Calculated properties

compound  symmetry  method  remark  result
TiAl(101) [P4/mmm] grown on MoO₂(10-1) [P2₁/c]  -  r2SCAN+rVV10  -  work of separation per unit area 3.66 J m-2; smallest cross-interface atomic separation 1.90 Å; Φ(film) − Φ(substrate) -0.392 eV
Ge/Si₁₋ₓGeₓ (x = 0.8125), (001) orientation, at the in-plane lattice constant of Si₀.₇₅Ge₀.₂₅  -  HSE06 + spin-orbit coupling  -  conduction band offset ΔE_c (positive if lower in the first layer) -0.0936 eV; valence band offset ΔE_v (positive if lower in the second layer) 0.202 eV; calculated bandgap of the first layer 0.583 eV; calculated bandgap of the second layer 0.692 eV
NbSe₂(0001) [P6₃/mmc] grown on La₂GeI₂(0001) [R-3m]  -  r2SCAN+rVV10  -  smallest cross-interface atomic separation 3.69 Å; interfacial dipole 0.780 eV
Li₂SrZn₄  I4/mmm  r²SCAN  -  rigidity modulus 17 GPa; elastic modulus (E) 45 GPa
R-3m PtCoO2(01-12) on P21/c ZrO2(11-1)  -  r2SCAN+rVV10  -  smallest cross-interface atomic separation 1.86 Å; interfacial dipole 0.251 eV
Imma Zn2SnO4(001) [spinel (100)] on Fm-3m SrS(100)  -  r2SCAN+rVV10  -  work of separation per unit area 1.40 J m-2; smallest cross-interface atomic separation 2.27 Å; interfacial dipole 0.582 eV
Al(111) [Fm-3m] grown on KInTe₂(100) [I4/mcm]  -  r2SCAN+rVV10  this method failed a lab check: work of separation  work of separation per unit area 0.350 J m-2
TiZr–HfO₂ interface  -  r²SCAN  a learned potential made the glass; this method failed a lab check: effective work function on HfO₂  WF_eff 3.57 eV
Ta(110) [Im-3m] grown on SnS₂(0001) [P-3m1]  -  r2SCAN+rVV10  -  smallest cross-interface atomic separation 2.39 Å; interfacial dipole -0.807 eV
AlGaN₂(010) [Pmc2₁] [wurtzite (10-10)] with a La(0001) [P6₃/mmc] overlayer  -  r2SCAN+rVV10 with HSE06 band edges  this method failed a lab check: a barrier's change between two metals on one substrate  n-type Schottky barrier height 1.75 eV; p-type Schottky barrier height 2.64 eV
AlGaAs₂(112) [P-4m2] [zincblende (110)] grown on NiFe₂O₄(100) [Imma] [spinel (110)]  -  r2SCAN+rVV10  -  work of separation per unit area 1.74 J m-2; smallest cross-interface atomic separation 1.88 Å; interfacial dipole -0.00595 eV
MgB₂O₄  Pbcn  r²SCAN  -  formation energy per atom -2.7 eV per atom
NaF(100) [Fm-3m] with a LaCu₂(10-10) [P6/mmm] overlayer  -  r2SCAN+rVV10 with HSE06 band edges  this method failed a lab check: a barrier's change between two metals on one substrate  n-type Schottky barrier height 2.75 eV; p-type Schottky barrier height 6.08 eV
Ca₂Sn(100) [Pnma] grown on BaHCl(001) [P4/nmm]  -  r2SCAN+rVV10  -  work of separation per unit area 0.422 J m-2; smallest cross-interface atomic separation 2.72 Å; interfacial dipole 0.198 eV
C2 Ni5Ge3(100) on C2/c Y2SiO5(10-1)  -  r2SCAN+rVV10 with HSE06 band edges  this method failed a lab check: a barrier's change between two metals on one substrate  n-type Schottky barrier height 2.65 eV; p-type Schottky barrier height 3.91 eV
PtCoO₂(0001) [R-3m] grown on InSe(0001) [P-6m2]  -  r2SCAN+rVV10  -  smallest cross-interface atomic separation 2.39 Å; interfacial dipole 0.969 eV